Simulation summary

Be2HgZnSe4 (Cm), +3.6% shear strain between [100] and [010] / r²SCAN / strain energy Es 2.241 meV/atom / shearing stress (τ) 0.933 GPa
WSe3 (Im-3), -1% biaxial strain in the (001) plane / HISS / strain energy Es -6.060 meV/atom / average of the two in-plane principal stresses (tension taken as positive) 0.291 GPa
Al2GeS (I-42d), -1.5% biaxial strain in the (110) plane / LDA / strain energy Es 4.380 meV/atom / average of the two in-plane principal stresses (tension taken as positive) -2.232 GPa
K2SeS (P63mc), +3% biaxial strain in the (0001) plane / LDA / strain energy Es 8.498 meV/atom / average of the two in-plane principal stresses (tension taken as positive) 1.539 GPa
Li2TaBiO6 (R3), +1.5% biaxial strain in the (0001) plane / GGA-PBEsol / strain energy Es 3.174 meV/atom / average of the two in-plane principal stresses (tension taken as positive) 3.020 GPa
ordered In0.25Al0.75As0.25Sb0.75 (Cm), +2% biaxial strain in the (001) plane / r²SCAN / strain energy Es 7.125 meV/atom / average of the two in-plane principal stresses (tension taken as positive) 1.927 GPa
NaAl2S3I (Cm), -1.5% biaxial strain in the (001) plane / r2SCAN+rVV10 / strain energy Es 2.693 meV/atom / average of the two in-plane principal stresses (tension taken as positive) -1.132 GPa
AgCuIn2Te4 (I-42m), +2% biaxial strain in the (001) plane, other dimensions held / r2SCAN+D3(BJ) / strain energy Es 7.781 meV/atom / average of the two in-plane principal stresses (tension taken as positive) 1.889 GPa
Li3ClI2 (Imm2), -0.75% biaxial strain in the (001) plane / WC / strain energy Es 0.128 meV/atom / average of the two in-plane principal stresses (tension taken as positive) -0.101 GPa
SC16 GaAs, +2.25% biaxial strain in the (111) plane / r²SCAN / strain energy Es 9.594 meV/atom / average of the two in-plane principal stresses (tension taken as positive) 3.142 GPa
chalcopyrite ZnGeP2 (I-42d), +2.25% shear strain between [100] and [001] / LDA / strain energy Es 2.111 meV/atom / shearing stress (τ) 1.551 GPa
MgAgCl3 (P-31m), +1.2% biaxial strain in the (11-20) plane / PET-MAD-S 1.6 (machine-learned potential) / strain energy Es 0.841 meV/atom / average of the two in-plane principal stresses (tension taken as positive) 0.455 GPa
PtAu3 (C2/m), +2.4% biaxial strain in the (001) plane / EAM (force field) / strain energy Es 5.743 meV/atom / average of the two in-plane principal stresses (tension taken as positive) 1.937 GPa
Sc3Pt2Al (Immm), -2% biaxial strain in the (001) plane / MACE-MPA-0 (machine-learned potential) / strain energy Es 8.303 meV/atom / average of the two in-plane principal stresses (tension taken as positive) -3.572 GPa
Ag2CuSiTe4 (I-42m), +1% uniaxial strain along [001] / PET-OMAD-S (machine-learned potential) / strain energy Es 0.296 meV/atom / uniaxial stress σ (positive in tension) 0.334 GPa
SrIn5 (P6/mmm), +3.38% shear strain between [11-20] and [0001] / PET-MAD-S 1.6 (machine-learned potential) / strain energy Es 1.810 meV/atom / shearing stress (τ) 0.604 GPa
orthorhombic ZnSiN2 (Pna21), +1% biaxial strain in the (001) plane, other dimensions held / r2SCAN+D3(BJ) / strain energy Es 3.353 meV/atom / average of the two in-plane principal stresses (tension taken as positive) 5.167 GPa
ordered Ga0.25Al0.75N (Amm2), -1% uniaxial strain along [100] / GGA-PBEsol / strain energy Es 1.055 meV/atom / uniaxial stress σ (positive in tension) -3.114 GPa
ordered MgS0.5Te0.5 (R3m), +3% biaxial strain in the (0001) plane / AM05 / strain energy Es 12.03 meV/atom / average of the two in-plane principal stresses (tension taken as positive) 2.112 GPa
ordered Ba0.5Sr0.5Te (P4/mmm), +2% uniaxial strain along [001], other dimensions held / PET-OMat-S (machine-learned potential) / strain energy Es 3.215 meV/atom / uniaxial stress σ (positive in tension) 1.194 GPa
Zn4OTe3 (P-43m), -1.5% biaxial strain in the (001) plane / r²SCAN / strain energy Es 2.468 meV/atom / average of the two in-plane principal stresses (tension taken as positive) -1.132 GPa
In3GaSe3S (Cm), +1.5% uniaxial strain along [001] / SevenNet-0+D3(BJ) (machine-learned potential) / strain energy Es 1.037 meV/atom / uniaxial stress σ (positive in tension) 0.806 GPa
ThOsH6 (R-3m), +3% biaxial strain in the (10-10) plane / r²SCAN / strain energy Es 9.708 meV/atom / average of the two in-plane principal stresses (tension taken as positive) 5.678 GPa
In3Al3NP5 (P3m1), +1.5% uniaxial strain along [1-100], other dimensions held / rMS-RPBEl / strain energy Es 1.755 meV/atom / uniaxial stress σ (positive in tension) 1.942 GPa